- NiCoV4O12 (space group P1): r2SCAN+U Nv at 300 K 3.1e+20 cm^-3, valence-band separation Ev1 − Ev2 within the VBM spin channel 0.10 eV, absolute energy difference between the majority- and minority-spin VBMs 0.38 eV
- tetragonal AcCaMo₂O₈ (space group I4̄): r2SCAN+U Nv at 300 K 5.2e+20 cm^-3, valence-band separation Ev1 − Ev2 within the VBM spin channel 2.57 eV, absolute energy difference between the majority- and minority-spin VBMs 2.65 eV